Simulation summary

Crystal	Case	Theory	Remark	Enthalpy of solution at saturation [eV]	Relaxation volume ΔV_rel [Å³ per solute atom]
MgCu2-type LaAl₂	Sb at infinite dilution	r²SCAN	it replaces Al	1.45	9.4